When CuGa3N20O56 (No. 5) is calculated with r2SCAN+rVV10, the B_0 is 20 GPa.

We ran DFT (PBEsol) on Bi3Sr4 (No. 220) and found that its B_0 is 32 GPa.

We ran r2SCAN+rVV10 on FeB-type HfSi and found that its B_0 is 162 GPa.

We ran r2SCAN meta-GGA on CdPdSb (No. 216) and found that its B_0 is 94 GPa.

When BiLa3O6 (No. 148) is calculated with r2SCAN meta-GGA, the B_0 is 120 GPa.

We ran r2SCAN+rVV10 on Ti2K2O5 (No. 12) and found that its B_0 is 71 GPa.

When ordered Ta0.4Nb0.6 (No. 69) is calculated with r2SCAN meta-GGA, the B_0 is 185 GPa.

When Co6Ca6IBr2 (No. 187) is calculated with r2SCAN meta-GGA, the B_0 is 51 GPa.

We ran r2SCAN+rVV10 on MoHg7Tl16Te16 (No. 8) and found that its B_0 is 22 GPa.

We ran r2SCAN meta-GGA on InCo2Y2 (No. 71) and found that its B_0 is 71 GPa.

When CoBe (Pm-3m) is calculated with r2SCAN meta-GGA, the B_0 is 208 GPa.

We ran r2SCAN meta-GGA on TaAgS3 (No. 63) and found that its B_0 is 93 GPa.

We ran r2SCAN+rVV10 on Pt2Mo-type Ni2V and found that its B_0 is 242 GPa.

We ran r2SCAN+rVV10 on K6BeO4 (P63mc) and found that its B_0 is 44 GPa.

When YTe2 (P4/nmm) is calculated with r2SCAN+rVV10, the B_0 is 65 GPa.

We ran r2SCAN meta-GGA on CaTi11B24 (R-3m) and found that its B_0 is 246 GPa.

When ZnBeSi2N4 (I-4) is calculated with r2SCAN+rVV10, the B_0 is 227 GPa.

We ran r2SCAN meta-GGA on GdIrAl2 (Cmcm) and found that its B_0 is 98 GPa.

When Ca3Ag2Zn2P4 (P-3m1) is calculated with r2SCAN+rVV10, the B_0 is 72 GPa.

When CuAu-I ordered InGaAs2 (P-4m2) is calculated with r2SCAN meta-GGA, the B_0 is 64 GPa.

When BaAs3 (No. 12) is calculated with r2SCAN+rVV10, the B_0 is 42 GPa.

When HgC2NH8Br3 (P21/m) is calculated with r2SCAN+rVV10, the B_0 is 14 GPa.

We ran r2SCAN meta-GGA on Al2MgCaBa2F14 (No. 15) and found that its B_0 is 73 GPa.

We ran r2SCAN meta-GGA on La12Ni6Al (Im-3) and found that its B_0 is 40 GPa.

We ran r2SCAN meta-GGA on InNi2Ge (No. 11) and found that its B_0 is 124 GPa.

When VGaF6 (No. 148) is calculated with r2SCAN+rVV10, the B_0 is 46 GPa.

We ran r2SCAN meta-GGA on V2ZrN (No. 129) and found that its B_0 is 184 GPa.

We ran DFT (PBEsol) on IrMgO4 (No. 14) and found that its B_0 is 167 GPa.

When Cu8ZrMg3 (No. 156) is calculated with r2SCAN meta-GGA, the B_0 is 115 GPa.

When CdCu2GeTeSe3 (No. 8) is calculated with r2SCAN meta-GGA, the B_0 is 60 GPa.

When ZnCa2Ba (No. 99) is calculated with r2SCAN meta-GGA, the B_0 is 19 GPa.

When Cu2AlSe3 (Cc) is calculated with r2SCAN meta-GGA, the B_0 is 72 GPa.